Simulation summary

According to HSEsol, alpha-BeCl2 (space group Ibam) has a calculated band gap of 7.71 eV.
At the QSGW with the vertex level, LBO (LiB3O5) (single point on the r2SCAN geometry) shows a calculated band gap of 11.22 eV. Measurements on it find an optical gap of 8.0 eV (single crystal, absorption edge at 155 nm).